Computed values

dissociation of adsorbed SiH3CH3 into SiH2CH3* and H* on the Ni/Si-terminated (111) surface of NiSi at an EtCp precoverage of 1.9 nm⁻², 1.54 nm² of surface per periodic cell by RPBE//rev-vdW-DF2 (remark: no saddle was found on the path; the reactant is unbound in this method, so this means little; the top lies below the separated reactants or products) → peak energy of the proposed reaction pathway with respect to the adsorbed reactant -0.02 eV
SiH2Br2(a) → SiHBr2(a) + H(a) on the Si-terminated (110) face of Mo5Si3 by RPBE//rev-vdW-DF2 (remark: it probably has a faster way to split; no saddle was found on the path) → peak energy of the proposed reaction pathway with respect to the adsorbed reactant 0.01 eV, maximum energy along the proposed reaction path, relative to the gas-phase reactant -0.47 eV